Computed values

TiMoN (I41md)
functional: optB88-vdW
atomic volume: 12.1 Å³/atom